Computed values

LDA gives rhombohedral GaO$_6$Sc$_3$ [R3] (remark: doubtful: it includes the strain energy of another functional's geometry) a ΔH$_f$ of -3.54 eV per atom.

LDA predicts that BiSbTe3 [P2/m] has a cell volume per atom of 31.9 Å3/atom.